Computed values

With HSE06 on r²SCAN geometries, we obtain for a Zn atom (bonded to 4 O; 3.09 Å from the defect) at an O vacancy with one H 4.1 Å away (charge -1; as H on metal; the missing O was bonded to 1 In and 3 Zn; the metals nearest to the vacant site are In at 1.4 Å, Zn at 1.8 Å, Zn at 2.1 Å, Zn at 2.7 Å and Zn at 3.3 Å) in amorphous In-Zn oxide (In:Zn = 1:3) (remark: such values missed their lab check; a learned potential made the glass; it may ionize in a larger cell; metals trap two of the electrons, and in HSE06 such forms are almost never as stable as charge +1) a QCC C_Q for Zn-67 of -27.1 MHz.

Calculations on a Zn atom (bonded to 4 O and 1 H; to 5 O without the defect; 2.11 Å from the defect) at an O vacancy holding one H (charge +1; as H on metal; the missing O was bonded to 2 Ga and 1 Zn; nearest metals Ga at 1.6 Å, Zn at 2.3 Å, Ga at 2.8 Å, Ga at 2.8 Å and Ga at 3.2 Å) in amorphous Ga-Zn mixed oxide with a molar Ga-to-Zn ratio of 5:1 with LAK on r²SCAN geometries (remark: such values missed their lab check; a learned potential made the glass) yield a QCC C_Q for Zn-67 of -16.4 MHz.

With r²SCAN, we obtain for a Zn atom (bonded to 4 O; 3.86 Å from the defect) at interstitial H (charge -1; as a hydroxyl; nearest metals Zn at 2.5 Å, Zn at 2.5 Å, Zn at 3.3 Å, Zn at 3.4 Å and Zn at 3.6 Å) in amorphous Ga-Zn mixed oxide with a molar Ga-to-Zn ratio of 1:5 (remark: such values missed their lab check; a learned potential made the glass; it may ionize in a larger cell; metals trap two of the electrons, and in HSE06 such forms are almost never as stable as charge +1) a QCC C_Q for Zn-67 of 20.7 MHz and an electric field gradient asymmetry parameter of 0.71.

With LAK on r²SCAN geometries, we obtain for a Zn atom (bonded to 5 O; to 4 O without the defect; 3.19 Å from the defect) at an O vacancy with one H 2.5 Å away (charge -1; as H on metal; the missing O was bonded to 3 In and 1 Ga; the metals nearest to the vacant site are Ga at 1.6 Å, In at 2.1 Å, In at 2.2 Å, In at 2.4 Å and In at 3.6 Å) in amorphous In-Ga-Zn oxide (In:Ga:Zn = 10:1:1) (remark: such values missed their lab check; a learned potential made the glass; the structure isn't a minimum in HSE06; metals trap two of the electrons, and in HSE06 such forms are almost never as stable as charge +1) a QCC C_Q for Zn-67 of 25.4 MHz.